DFT results

DFT (LDA) run on Pu-Rh-In compound Pu2Rh2In (P4/mbm), (100) surface plane, 11.1 Å film finished: density of states within about 0.2 eV of the Fermi level = 3.151 states/eV per atom, spin polarisation near the Fermi level = 79.05 %, largest spin moment on one atom = 4.815 μB
DFT-r2SCAN run on YCoGe2 (yttrium cobalt germanide) (Cmcm), (100) surface plane, 6.1 Å film finished: mean distance to the nearest neighbour = 2.447 Å, distance between the film's outermost nuclei = 4.487 Å, shortest distance between two atoms = 2.272 Å
DFT-HSE06 run on Ba4SrAu (P21/m), (010) surface, 8.4 Å film (remark: doubtful: it includes the strain energy of another functional's geometry) finished: surface energy = 0.30 J/m2
SevenNet-l3i5+D3(BJ) (machine-learned potential) run on YHOSe (P21/m) finished: lowest optical phonon at the zone centre (negative if imaginary) = 85.21 cm⁻¹
DFT-PBEsol run on Cu3AsSe4 (I-42m), W substituting for Cu (site 2 of 2), 1 in 12 finished: substitution energy = 1.19 eV
DFT-PBEsol run on Zn3TeS2 (Cmc21) finished: volume = 21.8 Å³/atom
DFT-HSE06 run on Nb2W2Mo (Fmm2), (010) surface, 9.0 Å film finished: calculated band gap = 0.00 eV
DFT-HSE06 run on ordered GaP0.2As0.6Sb0.2 (Cm) finished: calculated band gap = 1.12 eV
DFT (LDA) run on Hf-Ni-Ag compound Hf2NiAg3 (P4mm), (110) surface plane, 9.7 Å film finished: net moment = 0.00 μB/atom
DFT-PBEsol run on SrSi2 (strontium silicide) (R-3m), neutral Si vacancy defect (site 1 of 2), 24-atom cell, Si-rich finished: defect formation energy = 2.25 eV
PET-OMAD-S (machine-learned potential) run on Ba-Mg-Ag compound Ba6Mg5Ag (Cmmm) finished: volume = 37.9 Å³/atom
SevenNet-l3i5 (machine-learned potential) run on BaScP2O8 (P-3m1), neutral H interstitial, 36-atom cell, from the pure elements finished: defect formation energy = -2.41 eV
optB88-vdW run on Ni-Bi compound NiBi (Cmcm) finished: density of states within about 0.4 eV of the Fermi level = 0.642 states/eV per atom
DFT-PBEsol run on PbSbO2I (P21/m) (remark: without LO-TO splitting) finished: top optical phonon = 540 cm-1
DFT-HSE06 run on Cr4GeC2As(11-20) slab (P-6m2), 5.9 Å film finished: calculated band gap = 0.00 eV
DFT-r2SCAN run on Sr-Cu compound SrCu (Pnma), neutral B in an interstitial position, 32-atom cell finished: largest shift of a host atom = 0.518 Å
DFT-HSE06 run on CrNiP (Pnma), (001) surface, 6.7 Å film (remark: not the ground state) finished: density of states within about 0.2 eV of the Fermi level = 0.167 states/eV per atom, spin polarisation near the Fermi level = 51.00 %, largest spin moment on one atom = 3.451 μB
DFT-r2SCAN run on GaSb (gallium antimonide), Ag substituting for Ga, 1 in 16 finished: lattice constant a = 6.132 Å, mean distance from the doped site to its 4 nearest neighbours = 2.666 Å, change in volume per atom = 0.100 %
SevenNet-0+D3(BJ) (machine-learned potential) run on CaThBr6 (calcium thorium bromide) (Pmma) finished: energy of formation = -2.11 eV/atom
DFT-PBEsol run on Zr-Au-In compound Zr4AuIn3 (P4/mmm), (110) surface plane, 6.6 Å film (remark: doubtful) finished: density of states within about 0.2 eV of the Fermi level = 1.010 states/eV per atom
r2SCAN+rVV10 run on Sn4S3SeTe4 (P3m1), neutral Te vacancy (site 1 of 4), 36-atom cell, from the pure elements (remark: doubtful: the cells may differ in a second way, such as a distortion that only some of them made, so their differences needn't come from the stated change) finished: defect formation energy = 0.46 eV
DFT-PBEsol run on Hf4BiAsP2(11-20) slab (P-6m2), 5.6 Å film finished: surface energy = 1.75 J/m2
HISS run on Au-In compound AuIn8 (I4/mmm), (100) surface plane, 4.9 Å film (remark: doubtful: it includes the strain energy of another functional's geometry) finished: surface energy = 0.50 J/m2
MS-PBEl run on Ta-Ru-Al compound TaRu3Al2 (P4/mmm), Zr substituting for Ta, 1 in 4 (remark: doubtful: it includes the strain energy of another functional's geometry) finished: substitution energy = 0.21 eV